formula & symmetry & system & functional & remark & result \\
\hline
interstitial hydrogen near the interface of an Al2O3 layer on In-terminated InP(001) & - & 0.7 Å into the amorphous Al2O3 from interface 2, the lower cation-terminated (001) face of InP against Al2O3, bonded to 1 O at charge +1, bonded to 1 In at charge -1, Fermi level at the VBM of InP, against H2 molecules & HSE06 & one site in one model; the H stays a proton, with its electrons on the stack's own atoms; not checked against measurements & E^f (q = 0) 0.89 eV \\
reaction Al(CH3)2Cl* → Al(CH3)Cl* + CH3* on Al/Rh-terminated RhAl(110) precovered with 3.0 CH2CHCH2 per nm² & - & surface cell area 1.01 nm² & r2SCAN+rVV10//rev-vdW-DF2 & the same calculation in rev-vdW-DF2 missed its lab check on clean surfaces' barriers; the barrier may be too high, as the path starts above the reactants' lowest state & activation energy from the adsorbed reactant 1.01 eV; TS energy vs. gas-phase reactant -0.71 eV; ΔΔE_TS (covered − clean, each vs. gas phase) 1.13 eV \\
H-covered Ge(100)-p(2×1) with all dimers doubly occupied (one H per dimer Ge) & - & Mg atom (in C5H5Mg; bonded to 5 C, and to Ge of the surface) of the adsorbed product of the step Ge-H* + MgCp2 → Ge-Mg(C5H5)* + CpH, areal coverage of 0.78 per square nanometer & r2SCAN ΔSCF on r2SCAN+rVV10 geometries & its lab check passed, but had no case like this; its calibration, in a metal, may not carry over; the product may have lower forms & Mg 2p3/2 core-level binding energy (CLBE, from the surface's pre-adsorption vacuum level, aligned to one measured peak) 55.36 eV \\
OsAl & Pm-3m, No. 221 & suspended 0.81 nm diameter [111]-oriented nanowire, wire stoichiometry Al10Os10, 20 atoms in the 1D unit cell, temperature 300 K, axial current flow & PBEsol on rescaled r2SCAN geometries & not checked against measurements; partly reconstructed from the ideal cut; functionals differ widely on its moments & ballistic Landauer conductance 4.27 G₀; ballistic conductance per unit cross-sectional area 0.639 ×10¹⁵ S/m²; specific ballistic conductance (G/A) divided by its bulk value 0.459; fraction of bulk conductivity at the same constant scattering time 0.199; G↑/(G↑ + G↓) in the ballistic limit (↑ = majority spin) 48 % \\
atomic H adsorbed on Al-terminated Al3Ti(110) precovered with 11.4 Cl per nm² & - & 1.4 nm² cell & rev-vdW-DF2 & this method missed its lab check on clean surfaces; the surface itself rearranges; the layer rearranges into a lower form than its reference; an adsorbed state may be short-lived; the layer has a lower arrangement that the search missed; may include a further rebuilding of the surface & ΔEf (vs. H2(g)) -0.28 eV; change in adsorption energy relative to the clean surface (positive = weaker binding) -0.13 eV \\
third intermediate in the aqueous cleavage of the Si-N bond of Si(NH2)3-NH2 (a cluster model of silicon nitride) by acid hydrolysis with H3O⁺ & - & 6 further explicit waters, etchant at 1 mol/L, associative path; at this point: adduct & ωB97M-V/SMD//B3LYP-D4 & - & Wiberg bond order between the central Si and the leaving N 0.46; IAO charge on the central Si atom 1.74 e; net atomic charge of the leaving N from IAO population analysis -0.77 e; new-bond Si–O Wiberg index 0.72 \\
3C-SiC & F-43m & Ni on Si's site, 3C polytype, charge +1, spin 1/2, about C3v symmetry, nucleus: Ni with 4 C at 1.92 to 1.93 Å, part of the defect and with the most spin & HSE06 & transition-metal guests' couplings missed their lab check; much of the isotropic part may be the PAW potential's error; the orbital term is left out, and may be large & ⁶¹Ni principal hyperfine coupling constant of smallest magnitude -54.1 MHz; nickel-61 hyperfine interaction tensor eigenvalue of second-largest magnitude 72.7 MHz; principal component of A(⁶¹Ni) with the largest absolute value 72.7 MHz; core spin-polarization part of the ⁶¹Ni Fermi contact interaction 59.3 MHz \\
Pca2₁ Hf0.5Zr0.5O2 with 6.25% Lu on cation sites, compensated by vacancies on 1.56% of O sites & - & (001)-oriented film at -2% epitaxial strain, biaxial, one Hf15Zr15Lu2O63 special quasirandom structure, uniform switching in which polar layers become spacers and vice versa & r2SCAN & not checked against measurements & transition-state energy for polarization switching, relative to the initial polar state 54.4 meV per formula unit; ΔE between final and initial polarization states, E_final − E_initial, with dopants kept on their original sites 19.9 meV per formula unit; Ps = ΔP/2 along the c axis 53.6 μC/cm² \\
zirconium disilicide (ZrSi2) & Cmcm, No. 63 & vacancy-mediated migration of Mg, Si-site substitution with a V_Si partner, c < a < b setting & r2SCAN & not checked against measurements & binding energy of the solute–vacancy pair (positive values mean binding) -0.15 eV \\
aqueous-phase attack of the H2PO4⁻ ion that cleaves the Si–N bond of Si(NH2)(OH)2-NHSiH3 (a cluster representing silicon nitride) & - & 3 additional explicit H₂O, etchant at 1 mol L⁻¹, associative reaction path & PBE0-D3(BJ)/SMD//B3LYP-D4 & this method missed its lab check; probably overstates the barrier, as another protonated group would leave first; ωB97M-V's Si-N barriers are far below those from measured etch rates & Gibbs free energy barrier at 25 °C (largest rise from the reactants or any preceding minimum) 35.9 kJ/mol; log10(k_Eyring/s⁻¹) per bond at 25 °C with 1 mol/L etchant 6.5 \\
F/AlN(0001) at θ = 0.75 F per surface Al & - & surface Al atom (bonded to 3 N, and to N of the adsorbate; 1.6 Å below the adsorbate-free surface's top heavy atom; one of 2 alike) beside intact adsorbed Hf(NMe2)4, areal coverage of 1.00 per square nanometer & HSE06 ΔSCF on r2SCAN+rVV10 geometries & its lab check passed, but had no case like this; the slab has an unscreened polarization field; partly dissociated, with a bond stretched by over 18%; the slab's own field lowers the top's lines by roughly 0.55 eV against the substrate's; a bond of the surface opens & Al 2p3/2 BE shift from the substrate signal 0.08 eV \\
amorphous InGaO_x (In/Ga = 2/1) & - & O atom (bonded to 4 In; 3.98 Å from the defect) at an O vacancy holding one H (charge +1; as H on metal; the missing O was bonded to 3 In and 1 Ga; nearest metals In at 2.2 Å, In at 2.2 Å, In at 2.2 Å, Ga at 2.3 Å and Ga at 4.0 Å) & r2SCAN & such values missed their lab check; a learned potential made the glass & ¹⁷O quadrupolar coupling constant C_Q 1.57 MHz; quadrupolar asymmetry 0.84 \\